{"compound": "orthorhombic LiO₅PTi", "method": "r²SCAN", "magnitude of CQ(Ti) [MHz]": 26.9, "highest pure quadrupole resonance frequency of titanium [MHz]": 5.76, "electric field gradient Vzz at P [×10²¹ V/m²]": 0.50, "EFG asymmetry parameter η at the P site": 0.57}
{"compound": "K5NaO2Se", "space_group": "P4/mmm", "method": "r²SCAN+rVV10", "magnitude of CQ(O) [MHz]": 0.966, "highest pure quadrupole resonance frequency of oxygen [MHz]": 0.290, "electric field gradient Vzz at Se [×10²¹ V/m²]": 0.23, "EFG asymmetry parameter η at the Se site": 0.00}
{"compound": "Ba2Pd6PtSb", "space_group": "C2/m", "method": "r²SCAN", "magnitude of CQ(Sb) [MHz]": 214, "highest pure quadrupole resonance frequency of antimony [MHz]": 62.2}
{"compound": "rhombohedral Cu₂Sb₃", "space_group": "R3̄c, No. 167", "method": "r²SCAN", "magnitude of CQ(Sb) [MHz]": 172, "highest pure quadrupole resonance frequency of antimony [MHz]": 46.3}
{"compound": "orthorhombic BaCuLa₂S₄", "space_group": "Cmcm, No. 63", "method": "r²SCAN+rVV10", "magnitude of CQ(La) [MHz]": 16.0, "highest pure quadrupole resonance frequency of lanthanum [MHz]": 3.43, "electric field gradient Vzz at Cu [×10²¹ V/m²]": -0.59, "EFG asymmetry parameter η at the Cu site": 0.79, "magnitude of CQ(Cu) [MHz]": 3.16, "highest pure quadrupole resonance frequency of copper [MHz]": 1.74}
{"compound": "tetragonal Cs₂Ga₉Rb", "space_group": "I4̄m2, No. 119", "method": "r²SCAN", "magnitude of CQ(Rb) [MHz]": 11.6, "highest pure quadrupole resonance frequency of rubidium [MHz]": 5.78}
{"compound": "hexagonal AuGeN₂Ti₄", "space_group": "P6̄m2, No. 187", "method": "r²SCAN", "magnitude of CQ(N) [MHz]": 0.070, "highest pure quadrupole resonance frequency of nitrogen [MHz]": 0.053}
{"compound": "tetragonal ClNTh", "space_group": "P4/nmm, No. 129", "method": "r²SCAN", "magnitude of CQ(N) [MHz]": 0.250, "highest pure quadrupole resonance frequency of nitrogen [MHz]": 0.187, "electric field gradient Vzz at Cl [×10²¹ V/m²]": -0.30, "EFG asymmetry parameter η at the Cl site": 0.00, "magnitude of CQ(Cl) [MHz]": 0.600, "highest pure quadrupole resonance frequency of chlorine [MHz]": 0.300}
{"compound": "orthorhombic NbNiSi", "space_group": "Pnma, No. 62", "method": "r²SCAN", "magnitude of CQ(Ni) [MHz]": 7.46, "highest pure quadrupole resonance frequency of nickel [MHz]": 3.73, "electric field gradient Vzz at Si [×10²¹ V/m²]": 1.82, "EFG asymmetry parameter η at the Si site": 0.04}
{"compound": "tetragonal As₂CuRhSr", "space_group": "I4̄m2, No. 119", "method": "r²SCAN", "magnitude of CQ(As) [MHz]": 70.6, "highest pure quadrupole resonance frequency of arsenic [MHz]": 35.9}
{"compound": "tetragonal Ga₂RuTi₂", "space_group": "P4/mbm, No. 127", "method": "r²SCAN", "magnitude of CQ(Ru) [MHz]": 118, "highest pure quadrupole resonance frequency of ruthenium [MHz]": 35.5, "electric field gradient Vzz at Ga [×10²¹ V/m²]": -2.51, "EFG asymmetry parameter η at the Ga site": 0.10, "magnitude of CQ(Ga) [MHz]": 10.4, "highest pure quadrupole resonance frequency of gallium [MHz]": 5.20}
{"compound": "Zn4Ga4Al", "space_group": "I4/mmm", "method": "r²SCAN", "magnitude of CQ(Ga) [MHz]": 5.71, "highest pure quadrupole resonance frequency of gallium [MHz]": 3.16, "electric field gradient Vzz at Al [×10²¹ V/m²]": -0.17, "EFG asymmetry parameter η at the Al site": 0.00, "magnitude of CQ(Al) [MHz]": 0.587, "highest pure quadrupole resonance frequency of aluminum [MHz]": 0.176}
{"compound": "orthorhombic ordered Rb₀.₅K₀.₂₅Na₀.₂₅H", "space_group": "Cmcm, No. 63", "method": "r²SCAN", "magnitude of CQ(K) [MHz]": 1.02, "highest pure quadrupole resonance frequency of potassium [MHz]": 0.514, "electric field gradient Vzz at Na [×10²¹ V/m²]": -0.34, "EFG asymmetry parameter η at the Na site": 0.56, "magnitude of CQ(Na) [MHz]": 0.856, "highest pure quadrupole resonance frequency of sodium [MHz]": 0.450}
{"compound": "tetragonal Ca₂Ge₂Sb", "space_group": "P4/mbm, No. 127", "method": "r²SCAN+rVV10", "magnitude of CQ(Ge) [MHz]": 50.9, "highest pure quadrupole resonance frequency of germanium [MHz]": 8.38, "electric field gradient Vzz at Sb [×10²¹ V/m²]": -35.8, "EFG asymmetry parameter η at the Sb site": 0.00, "magnitude of CQ(Sb) [MHz]": 470, "highest pure quadrupole resonance frequency of antimony [MHz]": 141}
{"compound": "trigonal AgCl₆RbSb", "space_group": "P312, No. 149", "method": "r²SCAN+rVV10", "magnitude of CQ(Cl) [MHz]": 32.9, "highest pure quadrupole resonance frequency of chlorine [MHz]": 16.7}
{"compound": "trigonal ordered Cs₀.₅Rb₀.₅CdSb", "space_group": "P3̄m1, No. 164", "method": "r²SCAN+rVV10", "magnitude of CQ(Sb) [MHz]": 241, "highest pure quadrupole resonance frequency of antimony [MHz]": 72.3}